Simulation summary

I/Cu(100) with 11.8 I atoms nm⁻² adsorbed on the originally clean surface, removal of one surface atom as CuI2(g), cell area 1.01 nm² by rev-vdW-DF2//r2SCAN+rVV10 (remark: not checked against measurements; a rebuilt layer, which a real surface needn't reach; an upper bound) => removal energy at the easiest site found, with any ligands taken from the surface 1.72 eV
rearranged form of amorphous Si3N4 with F and NH, after replacing 3.4 N per nm² by 3 F each, removal of one surface atom as SiF4(g), 1.16 nm² cell by rev-vdW-DF2//r2SCAN+rVV10 (remark: not checked against measurements; a rebuilt layer, which a real surface needn't reach; an upper bound; one patch of a glass that a learned potential made) => removal energy at the easiest site found, with any ligands taken from the surface 3.26 eV
silicon (111), monolayer hydrogen-terminated (one H per top Si atom), after 5.2 H per nm² are replaced by bromine, removal of one surface atom as SiBr4(g), cell area 1.15 nm² by rev-vdW-DF2//r2SCAN+rVV10 (remark: not checked against measurements; an upper bound) => removal energy at the easiest site found, with any ligands taken from the surface 6.64 eV
hydroxylated (0001) surface of wurtzite ZnO, bearing 5.6 bridging OH per nm², after uptake of 1.8 HCl per nm², removal of one surface atom as ZnCl2(g), cell area 1.08 nm² by r2SCAN+rVV10 (remark: not checked against measurements; a rebuilt layer, which a real surface needn't reach; an upper bound; the polar slab has an unscreened field) => removal energy at the easiest site found, with any ligands taken from the surface 5.11 eV
rearranged form of bare C54-TiSi2(001), after adsorbing 11.5 Cl per nm², removal of one surface atom as TiCl3(g), cell area 1.57 nm² by r2SCAN+rVV10 (remark: not checked against measurements; a rebuilt layer, which a real surface needn't reach; an upper bound) => removal energy at the easiest site found, with any ligands taken from the surface 2.04 eV
Cl/Al(111) with 4.8 Cl atoms nm⁻² adsorbed on the originally clean surface, removal of one surface atom as AlCl3(g), cell area 0.83 nm² by rev-vdW-DF2//r2SCAN+rVV10 (remark: not checked against measurements; a rebuilt layer, which a real surface needn't reach; an upper bound) => removal energy at the easiest site found, with any ligands taken from the surface 1.26 eV
initially bare Ir(111), after adsorbing 11.8 Cl per nm², removal of one surface atom as IrCl2(g), 0.76 nm² cell by RPBE//r2SCAN+rVV10 (remark: not checked against measurements; a rebuilt layer, which a real surface needn't reach; an upper bound) => removal energy at the easiest site found, with any ligands taken from the surface 1.59 eV
HBr/TiO$_2$(110) (rutile, 5.2 molecules nm⁻² adsorbed on the clean surface), removal of one surface atom as TiBr4(g), cell area 1.15 nm² by RPBE//r2SCAN+rVV10 (remark: not checked against measurements; an upper bound; sensitive to the slab's thickness) => removal energy at the easiest site found, with any ligands taken from the surface -1.39 eV
initially bare NiSi(010), in the setting Pnma, whose b is the shortest axis, after adsorbing 10.6 Br per nm², removal of one surface atom as SiBr4(g), 1.13 nm² cell by rev-vdW-DF2//r2SCAN+rVV10 (remark: not checked against measurements; a rebuilt layer, which a real surface needn't reach; an upper bound; the starting surface has a lower form) => removal energy at the easiest site found, with any ligands taken from the surface 0.68 eV
InP (110) surface, bare before adsorption, with 8.2 × 10¹⁴ H atoms/cm² adsorbed, removal of one surface atom as InH(g), cell area 1.47 nm² by RPBE//r2SCAN+rVV10 (remark: not checked against measurements; an upper bound) => removal energy at the easiest site found, with any ligands taken from the surface 2.98 eV
initially bare Mo(110), after adsorbing 3.6 N per nm², removal of one surface atom as Mo(g), 0.84 nm² cell by r2SCAN+rVV10 (remark: not checked against measurements; an upper bound) => removal energy at the easiest site found, with any ligands taken from the surface 7.25 eV
initially bare Ru(0001), after adsorbing 23.8 F per nm², removal of one surface atom as RuF5(g), 0.76 nm² cell by RPBE//r2SCAN+rVV10 (remark: not checked against measurements; a rebuilt layer, which a real surface needn't reach; an upper bound) => removal energy at the easiest site found, with any ligands taken from the surface -0.06 eV
OH-terminated a-SiO$_2$ with 5.5 HF/nm² adsorbed (rearranged structure), removal of one surface atom as H2O(g), cell area 1.45 nm² by rev-vdW-DF2//r2SCAN+rVV10 (remark: not checked against measurements; a rebuilt layer, which a real surface needn't reach; an upper bound; one patch of a glass that a learned potential made) => removal energy at the easiest site found, with any ligands taken from the surface 0.59 eV
TiN (100) surface, bare before adsorption, with 2.8 × 10¹⁴ F atoms/cm² adsorbed, removal of one surface atom as TiF(g), cell area 0.71 nm² by r2SCAN+rVV10 (remark: not checked against measurements; an upper bound) => removal energy at the easiest site found, with any ligands taken from the surface 7.67 eV
initially bare Si0.5Ge0.5(100), with buckled dimers (p(2×2)), after adsorbing 3.3 Br per nm², removal of one surface atom as GeBr4(g), 1.23 nm² cell by RPBE//r2SCAN+rVV10 (remark: not checked against measurements; an upper bound; one random arrangement of the alloy) => removal energy at the easiest site found, with any ligands taken from the surface 4.94 eV
rearranged form of bare monoclinic HfO2(001), after replacing 11.4 O per nm² by 2 F each, removal of one surface atom as HfF4(g), 1.05 nm² cell by HSE06//r2SCAN+rVV10 (remark: not checked against measurements; a rebuilt layer, which a real surface needn't reach; an upper bound) => removal energy at the easiest site found, with any ligands taken from the surface 5.06 eV
initially clean diamond(100)-(2×1) with symmetric dimers after adsorption of 2.0 F atoms per nm², removal of one surface atom as CF2(g), cell area 1.01 nm² by r2SCAN+rVV10 (remark: not checked against measurements; an upper bound; its electronic state is in doubt; r2SCAN+rVV10's magnetism here may be an artefact) => removal energy at the easiest site found, with any ligands taken from the surface 8.18 eV
(0001)-oriented AlN with NH$_2$ (θ = 0.75) and NH$_3$ (θ = 0.25) preadsorbed on separate top Al atoms, plus HF adsorbed at an areal density of 8.0 × 10¹⁴ cm⁻², removal of one surface atom as NH3(g), cell area 1.00 nm² by RPBE//r2SCAN+rVV10 (remark: not checked against measurements; an upper bound; the polar slab has an unscreened field) => removal energy at the easiest site found, with any ligands taken from the surface 0.17 eV
uncovered Ni(111) surface, removal of one surface atom as Ni(g), cell area 0.62 nm² by RPBE//r2SCAN+rVV10 (remark: not checked against measurements; an upper bound) => removal energy at the easiest site found, with any ligands taken from the surface 5.13 eV
surface-hydroxylated bixbyite In$_2$O$_3$(111) (3.4 × 10¹⁴ bridging OH/cm²) after HCl uptake of 4.5 × 10¹⁴ cm⁻², removal of one surface atom as InCl3(g), cell area 1.78 nm² by rev-vdW-DF2//r2SCAN+rVV10 (remark: not checked against measurements; a rebuilt layer, which a real surface needn't reach; an upper bound) => removal energy at the easiest site found, with any ligands taken from the surface 3.08 eV
initially bare CoSi2(111), ending in a Si-Co-Si trilayer, after adsorbing 24.6 H per nm², removal of one surface atom as SiH4(g), cell area 1.10 nm² by rev-vdW-DF2//r2SCAN+rVV10 (remark: not checked against measurements; a rebuilt layer, which a real surface needn't reach; an upper bound) => removal energy at the easiest site found, with any ligands taken from the surface -0.18 eV
initially bare Pt(111), after adsorbing 7.5 O per nm², removal of one surface atom as PtO2(g), 0.80 nm² cell by RPBE//r2SCAN+rVV10 (remark: not checked against measurements; a rebuilt layer, which a real surface needn't reach; an upper bound) => removal energy at the easiest site found, with any ligands taken from the surface 2.57 eV
initially clean α-Al$_2$O$_3$(0001) surface after adsorption of 7.3 HF molecules per nm², removal of one surface atom as AlF3(g), cell area 1.37 nm² by rev-vdW-DF2//r2SCAN+rVV10 (remark: not checked against measurements; a rebuilt layer, which a real surface needn't reach; an upper bound) => removal energy at the easiest site found, with any ligands taken from the surface 4.14 eV
RuAl (110) surface, bare before adsorption, with 8.0 × 10¹⁴ Br atoms/cm² adsorbed, removal of one surface atom as AlBr3(g), cell area 1.00 nm² by RPBE//r2SCAN+rVV10 (remark: not checked against measurements; an upper bound; r2SCAN+rVV10's magnetism here may be an artefact) => removal energy at the easiest site found, with any ligands taken from the surface 1.97 eV